First-principles data

According to DFT-r2SCAN, Nd2SiO5 in P21/c has a bulk modulus divided by modulus of rigidity of 2.14, a longitudinal wave velocity of 5.58 km/s, a transverse sound velocity of 2.99 km/s, a mean sound velocity vm of 3.34 km/s, a Debye temperature of 414 K and a minimum phonon thermal conductivity of 1.1 W/(m·K).

At the DFT-HSE06 level, CuO7RaTe2 in Ama2, No. 40 shows a theoretical bandgap of 3.6 eV.